DFT results

SnGe3Si10 (space group R3m), neutral antisite tin on the silicon sublattice (site 9 of 10), 42-atom cell, from the pure elements by SevenNet-0 (machine-learned potential) → ΔEf 0.3 eV
HfNi4Au (space group F-43m), neutral Ni vacancy, 24-atom cell, from the pure elements by r2SCAN+rVV10 (remark: doubtful: it includes the strain energy of another functional's geometry) → ΔEf 1.7 eV
SrPd4Si2 (space group P42/mnm), neutral B interstitial, 28-atom cell, from the pure elements by r2SCAN+SOC (remark: doubtful: it includes the strain energy of another functional's geometry) → ΔEf 1.2 eV
Hf4ZrSSe9 (space group P3m1), neutral antisite zirconium on the hafnium sublattice (site 3 of 4), 45-atom cell, from the pure elements by r2SCAN+D3(BJ)-ATM → ΔEf -0.1 eV
Mg3CdZn2S6 (space group R3m), neutral zinc monovacancy (site 2 of 2), 48-atom cell, from the pure elements by PET-OMat-S (machine-learned potential) → ΔEf 3.7 eV
TaNb5P6 (space group C2), neutral phosphorus monovacancy (site 2 of 4), 36-atom cell, from the pure elements by SOGGA (remark: doubtful: it includes the strain energy of another functional's geometry) → ΔEf 4.6 eV
Sn4Ge9Si3 (space group P1), neutral germanium monovacancy (site 3 of 9), 32-atom cell, from the pure elements by PBEsol+SOC (remark: doubtful: it includes the strain energy of another functional's geometry) → ΔEf 1.4 eV
RbLuO2 (space group P63/mmc), neutral rubidium monovacancy, 32-atom cell, from the pure elements by r²SCAN → ΔEf 3.0 eV